{"compound": "non-crystalline SiC hydrogenated to 42 at.% H (cell formula Si40C44H60)", "system": "reaction Si-H + HF → Si-F + H2 of one molecule with one Si-H bond, scissile bond 1.49 Å, one site picked for a low-lying TS, Si reaction center bound to H (1.49 Å), C (1.86 Å), C (1.90 Å) and C (1.92 Å), departing H bound to 1 Si", "method": "transition-state theory on r2SCAN+rVV10", "remark": "not checked against measurements; the glass is a bond-switching model; no tunnelling or back reaction", "log10 of the pre-exponential factor in s⁻¹ at 900 °C, including the zero-point contribution": 12.3}
{"compound": "OSG (SiCOH) with one methyl group per Si atom (modeled as Si22C22O33H66)", "system": "reaction Si-CH3 + H2O → Si-OH + CH4 of one molecule with one Si-CH3 bond, one bond chosen as representative, 1.84 Å long, coordination 3 O + 1 C at the attacked Si and 3 H + 1 Si at the leaving C, angles to the bond at that C 109°, 111°, 113°", "method": "transition-state theory on r2SCAN+rVV10", "remark": "not checked against measurements; the glass is a bond-switching model; no tunnelling or back reaction", "log10 of the pre-exponential factor in s⁻¹ at 25 °C, including the zero-point contribution": 15.0, "log10 of the reaction rate constant k in s⁻¹ at 400 °C, starting from the molecular precursor state beside the bond": -1.1, "log10 of the reaction rate per bond in s⁻¹ at 400 °C, in equilibrium with the gas at 1 bar": -8.8, "log10 of the pre-exponential factor in s⁻¹ at 400 °C, including the zero-point contribution": 13.6, "log10 of the reaction rate constant k in s⁻¹ at 900 °C, starting from the molecular precursor state beside the bond": 4.7, "log10 of the reaction rate per bond in s⁻¹ at 900 °C, in equilibrium with the gas at 1 bar": -2.9}
{"compound": "carbon-doped oxide (SiCOH) with two CH3 for every three Si (amorphous Si27C18O45H54 model)", "system": "reaction Si-CH3 + H2S → Si-SH + CH4 of one molecule with one Si-CH3 bond, at one 1.83 Å Si–C linkage selected for a low-energy saddle point, target Si bonded to 3 O and 1 C, leaving C to 3 H and 1 Si, with Si–C–X angles of 111°, 111° and 111°", "method": "transition-state theory on r2SCAN+rVV10", "remark": "not checked against measurements; the glass is a bond-switching model; no tunnelling or back reaction", "log10 of the pre-exponential factor in s⁻¹ at 25 °C, including the zero-point contribution": 12.8, "log10 of the reaction rate constant k in s⁻¹ at 400 °C, starting from the molecular precursor state beside the bond": -4.1, "log10 of the reaction rate per bond in s⁻¹ at 400 °C, in equilibrium with the gas at 1 bar": -10.4, "log10 of the pre-exponential factor in s⁻¹ at 400 °C, including the zero-point contribution": 12.2, "log10 of the reaction rate constant k in s⁻¹ at 900 °C, starting from the molecular precursor state beside the bond": 2.7, "log10 of the reaction rate per bond in s⁻¹ at 900 °C, in equilibrium with the gas at 1 bar": -3.7}
{"compound": "amorphous SiO2", "system": "reaction Si-O + H2S → Si-SH + H-O of one molecule with one Si-O bond, at one 1.64 Å bond picked for a low product, with the attacked Si bonded to 4 O, and the leaving O to 2 Si at an angle of 128° to the bond", "method": "transition-state theory on r2SCAN+rVV10", "remark": "not checked against measurements; a learned potential made the glass; no tunnelling or back reaction", "log10 of the pre-exponential factor in s⁻¹ at 25 °C, including the zero-point contribution": 13.3, "log10 of the reaction rate constant k in s⁻¹ at 400 °C, starting from the molecular precursor state beside the bond": 1.6, "log10 of the reaction rate per bond in s⁻¹ at 400 °C, in equilibrium with the gas at 1 bar": -3.0, "log10 of the pre-exponential factor in s⁻¹ at 400 °C, including the zero-point contribution": 12.6, "log10 of the reaction rate constant k in s⁻¹ at 900 °C, starting from the molecular precursor state beside the bond": 6.1, "log10 of the reaction rate per bond in s⁻¹ at 900 °C, in equilibrium with the gas at 1 bar": 0.7}
{"compound": "phosphosilicate glass with one P to eight Si (modelled as Si32P4O74)", "system": "reaction Si-O + HF → Si-F + H-O of one molecule with one Si-O bond, at one 1.63 Å bond picked for a low transition state, with the attacked Si bonded to 4 O, and the leaving O to 2 Si at an angle of 127° to the bond", "method": "transition-state theory on r2SCAN+rVV10", "remark": "not checked against measurements; the glass is a bond-switching model; no tunnelling or back reaction", "log10 of the pre-exponential factor in s⁻¹ at 900 °C, including the zero-point contribution": 12.1}
{"compound": "H12Si108 model of a-Si:H with 10% H", "system": "reaction Si-H + H2 → Si-H + H2 of one molecule with one Si-H bond, at one 1.49 Å bond picked as typical, with the attacked Si bonded to 1 H and 3 Si, and the leaving H to 1 Si", "method": "transition-state theory on r2SCAN+rVV10", "remark": "not checked against measurements; a learned potential made the glass; other bonds change too; no tunnelling or back reaction", "log10 of the pre-exponential factor in s⁻¹ at 25 °C, including the zero-point contribution": 13.4, "log10 of the reaction rate constant k in s⁻¹ at 400 °C, starting from the molecular precursor state beside the bond": -4.5, "log10 of the pre-exponential factor in s⁻¹ at 400 °C, including the zero-point contribution": 12.6, "log10 of the reaction rate constant k in s⁻¹ at 900 °C, starting from the molecular precursor state beside the bond": 2.5, "log10 of the pre-exponential factor in s⁻¹ at 900 °C, including the zero-point contribution": 12.3}
{"compound": "Si36N22C28H54 model of a-SiCN:H at 39 at% H", "system": "reaction Si-C + H2 → Si-H + H-C of one molecule with one Si-C bond, one typical bond, r(Si–C) = 1.92 Å, CN(attacked Si) = 2 N + 2 C, CN(leaving C) = 4 Si, θ at C = 98°, 106°, 108° relative to the bond", "method": "transition-state theory on r2SCAN+rVV10", "remark": "not checked against measurements; the glass is a bond-switching model; other bonds change too; no tunnelling or back reaction", "log10 of the pre-exponential factor in s⁻¹ at 900 °C, including the zero-point contribution": 9.1}
{"compound": "7 at.% F-doped silica glass (SiOF) modeled as Si36F8O68", "system": "reaction Si-O + H2O → Si-OH + H-O of one molecule with one Si-O bond, representative scissile bond of 1.62 Å, attacked Si center 4-fold coordinated by O, departing O 2-fold by Si with a bond angle of 150°", "method": "transition-state theory on r2SCAN+rVV10", "remark": "not checked against measurements; the glass is a bond-switching model; no tunnelling or back reaction", "log10 of the pre-exponential factor in s⁻¹ at 25 °C, including the zero-point contribution": 12.7, "log10 of the reaction rate constant k in s⁻¹ at 400 °C, starting from the molecular precursor state beside the bond": -1.5, "log10 of the reaction rate per bond in s⁻¹ at 400 °C, in equilibrium with the gas at 1 bar": -4.9, "log10 of the pre-exponential factor in s⁻¹ at 400 °C, including the zero-point contribution": 11.8, "log10 of the reaction rate constant k in s⁻¹ at 900 °C, starting from the molecular precursor state beside the bond": 3.9, "log10 of the reaction rate per bond in s⁻¹ at 900 °C, in equilibrium with the gas at 1 bar": -0.6}
{"compound": "CaMgSi2O6 in the amorphous state", "system": "reaction Si-O + H2O → Si-OH + H-O of one molecule with one Si-O bond, one typical bond, r(Si–O) = 1.59 Å, CN(attacked Si) = 4 O, CN(leaving O) = 1 Si + 2 Ca, θ at O = 129°, 130° relative to the bond", "method": "transition-state theory on r2SCAN+rVV10", "remark": "not checked against measurements; a learned potential made the glass; other bonds change too; the highest of 2 saddles; includes the molecule's move from another atom, where it may react more easily; the attacked bond doesn't fully break; a higher saddle may lie on the way; no tunnelling or back reaction", "log10 of the pre-exponential factor in s⁻¹ at 25 °C, including the zero-point contribution": 14.9, "log10 of the pre-exponential factor in s⁻¹ at 400 °C, including the zero-point contribution": 14.1, "log10 of the pre-exponential factor in s⁻¹ at 900 °C, including the zero-point contribution": 14.0}
{"compound": "SiBCN (amorphous, 8 at% H, model formula Si28B24N54C8H10)", "system": "reaction Si-N + HF → Si-F + H-N of one molecule with one Si-N bond, at one representative 1.74 Å Si–N bond, attacked Si coordinated by 4 N, leaving N by 1 B and 2 Si at 116° and 121° to that bond", "method": "transition-state theory on r2SCAN+rVV10", "remark": "not checked against measurements; the glass is a bond-switching model; other bonds change too; the attacked bond doesn't fully break; no tunnelling or back reaction", "log10 of the pre-exponential factor in s⁻¹ at 25 °C, including the zero-point contribution": 13.7, "log10 of the pre-exponential factor in s⁻¹ at 400 °C, including the zero-point contribution": 13.2, "log10 of the pre-exponential factor in s⁻¹ at 900 °C, including the zero-point contribution": 13.1}
{"compound": "LaAlO3 in the amorphous state", "system": "reaction La-O + H2O → La-OH + H-O of one molecule with one La-O bond, at a representative 2.5 Å La–O bond, with the attacked La coordinated by 8 O, and the leaving O by 1 Al and 3 La at 92°, 98° and 104° to that bond", "method": "transition-state theory on r2SCAN+rVV10", "remark": "not checked against measurements; a learned potential made the glass; other bonds change too; includes the molecule's move from another atom, where it may react more easily; rough, as the saddle's unstable mode wasn't resolved; the attacked bond doesn't fully break; a higher saddle may lie on the way; no tunnelling or back reaction", "log10 of the pre-exponential factor in s⁻¹ at 25 °C, including the zero-point contribution": 13.4, "log10 of the pre-exponential factor in s⁻¹ at 400 °C, including the zero-point contribution": 13.0, "log10 of the pre-exponential factor in s⁻¹ at 900 °C, including the zero-point contribution": 12.9}
{"compound": "amorphous Zn2SiO4", "system": "reaction Si-O + H2O → Si-OH + H-O of one molecule with one Si-O bond, at one 1.62 Å bond picked as typical, with the attacked Si bonded to 4 O, and the leaving O to 1 Si and 2 Zn at angles of 120° and 141° to the bond", "method": "transition-state theory on r2SCAN+rVV10", "remark": "not checked against measurements; a learned potential made the glass; other bonds change too; the highest of 2 saddles; includes the molecule's move from another atom, where it may react more easily; rough, as the saddle's unstable mode wasn't resolved; the attacked bond doesn't fully break; no tunnelling or back reaction", "log10 of the pre-exponential factor in s⁻¹ at 25 °C, including the zero-point contribution": 14.3, "log10 of the pre-exponential factor in s⁻¹ at 400 °C, including the zero-point contribution": 13.5, "log10 of the pre-exponential factor in s⁻¹ at 900 °C, including the zero-point contribution": 13.2}
{"compound": "Si-rich a-SiN:H with 13 at.% H (Si52N56H16 model)", "system": "reaction Si-H + H2O → Si-OH + H2 of one molecule with one Si-H bond, cleavage of one typical 1.48 Å bond between the attacked Si (bonded to 1 H, 3 N) and H (bonded to 1 Si)", "method": "transition-state theory on r2SCAN+rVV10", "remark": "not checked against measurements; the glass is a bond-switching model; no tunnelling or back reaction", "log10 of the pre-exponential factor in s⁻¹ at 25 °C, including the zero-point contribution": 13.2, "log10 of the reaction rate constant k in s⁻¹ at 400 °C, starting from the molecular precursor state beside the bond": -1.8, "log10 of the reaction rate per bond in s⁻¹ at 400 °C, in equilibrium with the gas at 1 bar": -4.1, "log10 of the pre-exponential factor in s⁻¹ at 400 °C, including the zero-point contribution": 11.9, "log10 of the reaction rate constant k in s⁻¹ at 900 °C, starting from the molecular precursor state beside the bond": 3.6, "log10 of the reaction rate per bond in s⁻¹ at 900 °C, in equilibrium with the gas at 1 bar": -0.1}
{"compound": "Si30C10O55H30 model of organosilicate glass (SiCOH) with a methyl-to-silicon ratio of 1:3", "system": "reaction Si-O + H2 → Si-H + H-O of one molecule with one Si-O bond, at one 1.63 Å bond in a bridge with Si–O–Si angle 145°, chosen for an energetically low product, nearest neighbours 3 O and 1 C for the attacked Si and 2 Si for the leaving O", "method": "transition-state theory on r2SCAN+rVV10", "remark": "not checked against measurements; the glass is a bond-switching model; no tunnelling or back reaction", "log10 of the pre-exponential factor in s⁻¹ at 900 °C, including the zero-point contribution": 9.6}
{"compound": "SiO2 (amorphous, Si:OH = 6:1, model formula Si36O75H6)", "system": "reaction Si-O + NH3 → Si-NH2 + H-O of one molecule with one Si-O bond, representative scissile bond of 1.62 Å, attacked Si center 4-fold coordinated by O, departing O 2-fold by Si with a bond angle of 137°", "method": "transition-state theory on r2SCAN+rVV10", "remark": "not checked against measurements; the glass is a bond-switching model; no tunnelling or back reaction", "log10 of the pre-exponential factor in s⁻¹ at 25 °C, including the zero-point contribution": 11.8, "log10 of the reaction rate constant k in s⁻¹ at 400 °C, starting from the molecular precursor state beside the bond": -1.4, "log10 of the reaction rate per bond in s⁻¹ at 400 °C, in equilibrium with the gas at 1 bar": -7.6, "log10 of the pre-exponential factor in s⁻¹ at 400 °C, including the zero-point contribution": 11.6, "log10 of the reaction rate constant k in s⁻¹ at 900 °C, starting from the molecular precursor state beside the bond": 4.1, "log10 of the reaction rate per bond in s⁻¹ at 900 °C, in equilibrium with the gas at 1 bar": -2.3}
{"compound": "Si44N62H26 model of a-SiN:H with 20% hydrogen content", "system": "reaction Si-H + HBr → Si-Br + H2 of one molecule with one Si-H bond, for one reaction site picked to give a low-energy product, where H bonded to 1 Si is displaced from Si bonded to 1 H and 3 N, breaking a 1.48 Å bond", "method": "transition-state theory on r2SCAN+rVV10", "remark": "not checked against measurements; the glass is a bond-switching model; no tunnelling or back reaction", "log10 of the pre-exponential factor in s⁻¹ at 25 °C, including the zero-point contribution": 13.1, "log10 of the reaction rate constant k in s⁻¹ at 400 °C, starting from the molecular precursor state beside the bond": 0.7, "log10 of the reaction rate per bond in s⁻¹ at 400 °C, in equilibrium with the gas at 1 bar": -1.2, "log10 of the pre-exponential factor in s⁻¹ at 400 °C, including the zero-point contribution": 12.9, "log10 of the reaction rate constant k in s⁻¹ at 900 °C, starting from the molecular precursor state beside the bond": 5.9, "log10 of the reaction rate per bond in s⁻¹ at 900 °C, in equilibrium with the gas at 1 bar": 1.9}
{"compound": "H-free a-SiO_xC_y with 9 at.% C (cell composition Si42C10O64)", "system": "reaction Si-O + NH3 → Si-NH2 + H-O of one molecule with one Si-O bond, at one 1.68 Å bond selected for low transition-state and product energies, attacked Si coordinated by 3 O and 1 C, leaving O by 2 Si, Si–O–Si angle 125°", "method": "transition-state theory on r2SCAN+rVV10", "remark": "not checked against measurements; the glass is a bond-switching model; no tunnelling or back reaction", "log10 of the pre-exponential factor in s⁻¹ at 900 °C, including the zero-point contribution": 12.8}
{"compound": "B-doped silica glass with B/Si = 4/15 (simulated as Si30B8O72)", "system": "reaction B-O + NH3 → B-NH2 + H-O of one molecule with one B-O bond, B–O scission at a site chosen as representative, 1.36 Å bond, target B bound to 3 O, leaving-group O shared by 1 B and 1 Si with a bridging angle of 143°", "method": "transition-state theory on r2SCAN+rVV10", "remark": "not checked against measurements; the glass is a bond-switching model; no tunnelling or back reaction", "log10 of the pre-exponential factor in s⁻¹ at 25 °C, including the zero-point contribution": 15.3, "log10 of the reaction rate constant k in s⁻¹ at 400 °C, starting from the molecular precursor state beside the bond": 2.3, "log10 of the reaction rate per bond in s⁻¹ at 400 °C, in equilibrium with the gas at 1 bar": -0.6, "log10 of the pre-exponential factor in s⁻¹ at 400 °C, including the zero-point contribution": 14.0, "log10 of the reaction rate constant k in s⁻¹ at 900 °C, starting from the molecular precursor state beside the bond": 6.9, "log10 of the reaction rate per bond in s⁻¹ at 900 °C, in equilibrium with the gas at 1 bar": 1.8}
{"compound": "Si32C16O48H32 model of organosilicate glass (SiCOH) in which one bridge in four is CH2", "system": "reaction Si-C + HF → Si-F + H-C of one molecule with one Si-C bond, one bond chosen as representative, 1.86 Å long, coordination 2 O + 2 C at the attacked Si and 2 H + 2 Si at the leaving C, angles to the bond at that C 107°, 110°, 115°", "method": "transition-state theory on r2SCAN+rVV10", "remark": "not checked against measurements; the glass is a bond-switching model; no tunnelling or back reaction", "log10 of the pre-exponential factor in s⁻¹ at 900 °C, including the zero-point contribution": 12.5}
{"compound": "As2Se3 in the amorphous state", "system": "reaction As-Se + H2O → As-OH + H-Se of one molecule with one As-Se bond, representative scissile bond of 2.43 Å, attacked As center 3-fold coordinated by Se, departing Se 2-fold by As with a bond angle of 98°", "method": "transition-state theory on r2SCAN+rVV10", "remark": "not checked against measurements; a learned potential made the glass; no tunnelling or back reaction", "log10 of the pre-exponential factor in s⁻¹ at 25 °C, including the zero-point contribution": 15.2, "log10 of the reaction rate constant k in s⁻¹ at 400 °C, starting from the molecular precursor state beside the bond": 2.0, "log10 of the reaction rate per bond in s⁻¹ at 400 °C, in equilibrium with the gas at 1 bar": -3.3, "log10 of the pre-exponential factor in s⁻¹ at 400 °C, including the zero-point contribution": 13.7, "log10 of the reaction rate constant k in s⁻¹ at 900 °C, starting from the molecular precursor state beside the bond": 6.6, "log10 of the reaction rate per bond in s⁻¹ at 900 °C, in equilibrium with the gas at 1 bar": 0.7}
{"compound": "SiOCN (amorphous, 11 at% H, model formula Si40O40N18C10H14)", "system": "reaction Si-N + H2 → Si-H + H-N of one molecule with one Si-N bond, one typical scissile bond of 1.73 Å, first coordination shell of the attacked Si: 2 O, 1 N, 1 C, of the leaving N: 3 Si at 116° and 118° from the bond", "method": "transition-state theory on r2SCAN+rVV10", "remark": "not checked against measurements; the glass is a bond-switching model; the attacked bond doesn't fully break; no tunnelling or back reaction", "log10 of the pre-exponential factor in s⁻¹ at 900 °C, including the zero-point contribution": 8.8}
{"compound": "Si46N32C26H28 model of a-SiCN:H at 21 at% H", "system": "reaction Si-H + NH3 → Si-NH2 + H2 of one molecule with one Si-H bond, one site selected for low TS energy, d(Si–H) = 1.49 Å, attacked Si with 1 H and 3 C neighbors, leaving H with 1 Si", "method": "transition-state theory on r2SCAN+rVV10", "remark": "not checked against measurements; the glass is a bond-switching model; other bonds change too; the highest of 2 saddles; no tunnelling or back reaction", "log10 of the pre-exponential factor in s⁻¹ at 25 °C, including the zero-point contribution": 11.4, "log10 of the pre-exponential factor in s⁻¹ at 400 °C, including the zero-point contribution": 11.1, "log10 of the pre-exponential factor in s⁻¹ at 900 °C, including the zero-point contribution": 10.9}
{"compound": "Nb2O5 in the amorphous state", "system": "reaction Nb-O + H2O → Nb-OH + H-O of one molecule with one Nb-O bond, attack on the Nb of one NbO5 unit, at a 1.86 Å bond selected for a low-lying TS and product, leaving O shared by 2 Nb at an angle of 110°", "method": "transition-state theory on r2SCAN+rVV10", "remark": "not checked against measurements; a learned potential made the glass; other bonds change too; the attacked bond doesn't fully break; no tunnelling or back reaction", "log10 of the pre-exponential factor in s⁻¹ at 25 °C, including the zero-point contribution": 14.5, "log10 of the pre-exponential factor in s⁻¹ at 400 °C, including the zero-point contribution": 13.4, "log10 of the pre-exponential factor in s⁻¹ at 900 °C, including the zero-point contribution": 13.1}
{"compound": "GeS2 in the amorphous state", "system": "reaction Ge-S + H2O → Ge-OH + H-S of one molecule with one Ge-S bond, representative scissile bond of 2.26 Å, attacked Ge center 4-fold coordinated by S, departing S 2-fold by Ge with a bond angle of 82°", "method": "transition-state theory on r2SCAN+rVV10", "remark": "not checked against measurements; a learned potential made the glass; no tunnelling or back reaction", "log10 of the pre-exponential factor in s⁻¹ at 25 °C, including the zero-point contribution": 12.4, "log10 of the reaction rate constant k in s⁻¹ at 400 °C, starting from the molecular precursor state beside the bond": 5.8, "log10 of the reaction rate per bond in s⁻¹ at 400 °C, in equilibrium with the gas at 1 bar": -1.3, "log10 of the pre-exponential factor in s⁻¹ at 400 °C, including the zero-point contribution": 12.0, "log10 of the reaction rate constant k in s⁻¹ at 900 °C, starting from the molecular precursor state beside the bond": 8.3, "log10 of the reaction rate per bond in s⁻¹ at 900 °C, in equilibrium with the gas at 1 bar": 1.4}
{"compound": "borophosphosilicate glass with three B and two P to 14 Si (modelled as Si28B6P4O75)", "system": "reaction Si-O + H2 → Si-H + H-O of one molecule with one Si-O bond, at one 1.6 Å bond picked for a low transition state, with the attacked Si bonded to 4 O, and the leaving O to 2 Si at an angle of 149° to the bond", "method": "transition-state theory on r2SCAN+rVV10", "remark": "not checked against measurements; the glass is a bond-switching model; other bonds change too; a higher saddle may lie on the way; no tunnelling or back reaction", "log10 of the pre-exponential factor in s⁻¹ at 25 °C, including the zero-point contribution": 11.4, "log10 of the reaction rate constant k in s⁻¹ at 400 °C, starting from the molecular precursor state beside the bond": 0.4, "log10 of the reaction rate per bond in s⁻¹ at 400 °C, in equilibrium with the gas at 1 bar": -6.7, "log10 of the pre-exponential factor in s⁻¹ at 400 °C, including the zero-point contribution": 11.8, "log10 of the reaction rate constant k in s⁻¹ at 900 °C, starting from the molecular precursor state beside the bond": 5.3, "log10 of the reaction rate per bond in s⁻¹ at 900 °C, in equilibrium with the gas at 1 bar": -1.1}
{"compound": "amorphous SiO_x (x = 1.75) in a supercell of composition Si40O70", "system": "reaction Si-Si + HF → Si-F + H-Si of one molecule with one Si-Si bond, one scissile bond of 2.37 Å chosen for a low-energy transition state, 3 O and 1 Si around the attacked Si, 3 O and 1 Si around the leaving Si at 107°, 110° and 112° to the scissile bond", "method": "transition-state theory on r2SCAN+rVV10", "remark": "not checked against measurements; the glass is a bond-switching model; other bonds change too; the highest of 2 saddles; a higher saddle may lie on the way; no tunnelling or back reaction", "log10 of the pre-exponential factor in s⁻¹ at 900 °C, including the zero-point contribution": 12.9}
{"compound": "Al2SiO5 in the amorphous state", "system": "reaction Si-O + NH3 → Si-NH2 + H-O of one molecule with one Si-O bond, Si–O scission at a site chosen as representative, 1.61 Å bond, target Si bound to 4 O, leaving-group O shared by 1 Si and 1 Al with a bridging angle of 150°", "method": "transition-state theory on r2SCAN+rVV10", "remark": "not checked against measurements; a learned potential made the glass; other bonds change too; the highest of 2 saddles; includes the molecule's move from another atom, where it may react more easily; the attacked bond doesn't fully break; a higher saddle may lie on the way; no tunnelling or back reaction", "log10 of the pre-exponential factor in s⁻¹ at 25 °C, including the zero-point contribution": 14.0, "log10 of the pre-exponential factor in s⁻¹ at 400 °C, including the zero-point contribution": 13.5, "log10 of the pre-exponential factor in s⁻¹ at 900 °C, including the zero-point contribution": 13.4}
{"compound": "amorphous Al2O3", "system": "reaction Al-O + H2 → Al-H + H-O of one molecule with one Al-O bond, at one 1.78 Å bond picked as typical, with the attacked Al bonded to 5 O, and the leaving O to 3 Al at angles of 129° and 136° to the bond", "method": "transition-state theory on r2SCAN+rVV10", "remark": "not checked against measurements; a learned potential made the glass; other bonds change too; rough, as the saddle's unstable mode wasn't resolved; the attacked bond doesn't fully break; a higher saddle may lie on the way; no tunnelling or back reaction", "log10 of the pre-exponential factor in s⁻¹ at 25 °C, including the zero-point contribution": 11.0, "log10 of the pre-exponential factor in s⁻¹ at 400 °C, including the zero-point contribution": 11.6, "log10 of the pre-exponential factor in s⁻¹ at 900 °C, including the zero-point contribution": 11.6}
{"compound": "amorphous SiO_x (x = 1.5) in a supercell of composition Si44O66", "system": "reaction Si-O + HF → Si-F + H-O of one molecule with one Si-O bond, at one 1.65 Å bond picked for a low product, with the attacked Si bonded to 2 O and 2 Si, and the leaving O to 2 Si at an angle of 153° to the bond", "method": "transition-state theory on r2SCAN+rVV10", "remark": "not checked against measurements; the glass is a bond-switching model; no tunnelling or back reaction", "log10 of the pre-exponential factor in s⁻¹ at 900 °C, including the zero-point contribution": 11.9}